HSE predicts that a neutral vacant copper site (VCu) (3-fold site) in trigonal YScCu (space group P31m, No. 157) (27-atom cell, from the pure elements) (remark: doubtful: it includes the strain energy of another functional's geometry) has a defect formation energy of 1.0 eV.
MACE-MPA-0 (machine-learned potential) gives a neutral vacant indium site (VIn) (site 1 of 4) in monoclinic In₂GaP₂As (space group Cm, No. 8) (36-atom cell, from the pure elements) a defect formation energy of 2.6 eV.
GGA-PBEsol gives a neutral vacant antimony site (VSb) (site 2 of 6) in orthorhombic ordered In₀.₈₇₅Ga₀.₁₂₅Sb (space group Pmm2, No. 25) (32-atom cell, from the pure elements) (remark: doubtful) a defect formation energy of 2.1 eV.
HSE gives a neutral Ba vacancy (12-fold site) in Ba2SrMg (space group P4mm) (32-atom cell, from the pure elements) (remark: doubtful: it includes the strain energy of another functional's geometry) a defect formation energy of 0.8 eV.